First-principles data

RPBE//rev-vdW-DF2 run on reaction Ru(MeCp)2* → Ru(MeCp)* + (MeCp)* on Ru(0001) precovered with 10.1 H per nm², 1.59 nm² cell (remark: the search may have missed a lower arrangement of the layer; DFT didn't follow the whole path) finished: ETS − E(gas-phase reactant) = 2.48 eV
r2SCAN run on AuAl2 in Fm-3m, Mg diffusing by the vacancy mechanism, on Al's site, paired with a vacancy of Al (remark: not checked against measurements) finished: solute–vacancy binding energy (positive = attractive) = 0.11 eV
HSE06 run on rock-salt MgO, Li on the Mg site, charge +1, spin 1, about Cs symmetry, nucleus: O with 5 Mg at 2.07 to 2.11 Å and 1 Li at 2.09 Å, 2.97 Å from the atom with the most spin (remark: HSE06, which gave the structure, may spread the hole too far) finished: ¹⁷O isotropic hyperfine coupling constant = -4.20 MHz, ¹⁷O anisotropic HFCC A_aniso (A∥ = A_iso + 2A_aniso) = -6.60 MHz, ¹⁷O quadrupole coupling constant = -1.43 MHz, nuclear quadrupole coupling asymmetry η = 0.28, local spin population from Voronoi analysis = 0.095 electrons, atomic s spin population ρs (PAW sphere) = 0.002 electrons
HSE06 run on β-Si3N4, Tc on the Si site, net spin 1 μB at charge -2 and 0 μB at charge -3, in a metastable form at charge -2 (remark: one charge is never the lowest (negative U); such values missed their lab check) finished: 0 K emission peak width (FWHM) for capture of a CBM electron by the -2 charge state = 0.51 eV, photoluminescence linewidth at 0 K for recombination of a valence-band hole with the defect in charge state -3 = 0.51 eV
DD-PBE0 on HSE06 geometries run on monoclinic ZrO2 in P21/c, Sr on Zr's site, charge -1, spin 1/2, about C1 symmetry, nucleus: Zr with 7 O at 2.05 to 2.26 Å, 6.83 Å from the atom with the most spin (remark: this charge is never the stable one; the isotropic part is numerically unsure by about 3 MHz; the isotropic part lacks core polarization) finished: ⁹¹Zr isotropic hyperfine coupling constant = -1.72 MHz
r2SCAN run on an extra Rh atom in amorphous SiOₓ with x = 1.75, charge +1, Fermi level at mid-gap, mean over cells' lowest sites (remark: not checked against measurements; the glass is a bond-switching model) finished: solution energy referenced to bulk Rh = 2.62 eV, formation energy with μ_Rh set to the energy of an isolated Rh atom = -2.79 eV
RPBE on rescaled rev-vdW-DF2 geometries run on substitutional Pd atom in the top layer of Mo(100) (remark: the same calculation in rev-vdW-DF2 missed its lab check on pure metals) finished: Pd_Mo defect formation energy with chemical potentials from solid Pd and solid Mo = -1.27 eV, E_segr from a like site at 4.6 Å depth to this site (negative if exothermic) = -2.11 eV
HSE06-D3//r2SCAN+rVV10 run on Zr(NEtMe)4 adsorbed on Ge(100)-(2×1), with one OH and one H on each dimer, and every OH on the same side of the row, coverage 0.39 per nm², intact (remark: not checked against measurements; at best metastable, as a reacted form is lower in r2SCAN+rVV10) finished: E_slab+ads − E_slab − E_ads,free = -1.31 eV
rev-vdW-DF2 run on amorphous SiO2 surface model (OH coverage = 4.1 nm⁻²), band of the bend of OH bonded to Si (the highest in wavenumber of 3 such; one mode per cell) at the reacting site before the step O-H* + (O)2Hf(C5H5)(NMe2)* → (O)3Hf(C5H5)* + HNMe2 (earlier: HfCp(NMe2)3 binds at O-H and loses NMe2 as HNMe2, then the grafted group loses NMe2 as HNMe2 to another O-H), 1.5 nm² cell (remark: such values missed their lab check in r2SCAN+rVV10; one small patch, and a learned potential made the glass) finished: vibrational frequency in the harmonic approximation = 1140 1/cm
r2SCAN+rVV10 run on Ta(NMe2)5 adsorbed on aminated monoclinic HfO2(001), with 3.8 bridging NH2 and 3.8 bridging OH per nm², coverage 0.95 per nm², intact (remark: the surface is metastable, as it has a lower form) finished: net QTAIM charge of the adsorbate = 0.00 e, change in vacuum level on adsorption = -0.34 eV
r2SCAN run on In-Ga-O in the amorphous phase (In:Ga at. ratio 1:1), Ga atom (neighbours O at 1.84, 1.90 and 1.91 Å; nearest metal In at 3.06 Å; 2.83 Å from the defect) with the most spin in its sphere at an O vacancy holding one H (charge 0; as H on metal; the missing O was bonded to 1 In and 2 Ga; nearest metals Ga at 1.8 Å, In at 2.1 Å, Ga at 2.8 Å, In at 3.5 Å and Ga at 3.7 Å) (remark: a learned potential made the glass; it may ionize in a larger cell; this form is never the stable one in HSE06) finished: s contribution to the local spin moment in the PAW sphere = 0.177 electrons, l = 1 projected spin population in the atom's PAW augmentation sphere = 0.130 electrons, d spin density integrated over the atom's PAW sphere = -0.004 electrons
HISS run on Ga on Si's site near the interface of SiO2 on the polar faces of Al0.25Ga0.75N, 1.8 Å into the amorphous SiO2 from interface 1, the metal face, (0001), of Al0.25Ga0.75N against SiO2, at a site bonded to 4 O, Fermi level at the VBM of Al0.25Ga0.75N, against α-Ga and Si (remark: one site in one model; a hybrid's energy for a metal is a doubtful reference; not checked against measurements) finished: ΔEf, charge state +1 = 4.37 eV, ΔEf, charge state 0 = 5.49 eV, ΔEf, charge state -1 = 6.82 eV
r2SCAN with a full core hole run on amorphous In-Ga-Zn oxide (In:Ga:Zn = 2:1:3), mean spectrum of 8 random O atoms, defect-free, quenched sample 3, 1 eV broadening, energy scale calibrated to ZnO's measured peak (remark: not checked against measurements; a learned potential made the glass) finished: O K-edge absorption cross section at the 1st of 2 peaks = 1.00 Mb, σ_abs at O K-edge peak 2 of 2 = 0.80 Mb
r2SCAN run on amorphous indium gallium zinc oxide with an atomic ratio of In:Ga:Zn = 2:1:1, In atom (with a share of the trapped electrons; neighbours O at 2.19, 2.22, 2.23 and 2.27 Å; H at 2.06 Å; nearest metal In at 2.79 Å; 1.83 Å from the defect) at an O vacancy holding one H (charge -1; as H on metal; the missing O was bonded to 3 In and 1 Zn; nearest metals In at 1.8 Å, In at 2.1 Å, Zn at 2.2 Å, In at 2.3 Å and Ga at 3.2 Å) (remark: not checked against measurements; a learned potential made the glass; it may ionize in a larger cell; metals trap two of the electrons, and in HSE06 such forms are almost never as stable as charge +1; without the cell's charged background, about 0.2 eV higher per unit of positive charge; with the core hole its sign may differ) finished: In 1s BE shift (initial state only) vs. mean In BE of the defect-free film = -0.07 eV, initial-state contribution to the In 1s binding energy shift, referenced to the same atom with no defect present = 0.56 eV
harmonic transition-state theory on optB88-vdW//rev-vdW-DF2 run on the reaction CH3OH* → CH3O* + H* on Al-terminated NiAl(100) (remark: the same calculation in rev-vdW-DF2 missed its lab check on barriers) finished: log10(kf/s⁻¹) at 200 °C = 12.2, log10(kf/s⁻¹) at 300 °C = 12.4, log10(kf/s⁻¹) at 400 °C = 12.5, log10 of the reverse rate coefficient in s⁻¹ per surface site at 300 °C, for unit coverages of the reacting species = -2.6, base-10 logarithm of the reactive sticking coefficient at 300 °C = 0.0
r2SCAN run on Ni3Si in Pm-3m, Au diffusing interstitially (remark: not checked against measurements) finished: migration barrier in all three dimensions = 1.65 eV, highest saddle-point energy along the Au diffusion path relative to bulk Au = 6.55 eV